Simulation summary

[PET-MAD-S 1.6 (machine-learned potential)] MgCu2SiSSe3 (space group Cm): V/N = 21.1 Å3/atom
[GGA-PBEsol] pyrite-type SiN2: V/N = 7.3 Å3/atom
[HSE12s] RuCu3Al4 (space group P4/mmm): V/N = 13.2 Å3/atom
[SevenNet-0+D3(BJ) (machine-learned potential)] CuAgSbO3 (space group Pc): V/N = 12.9 Å3/atom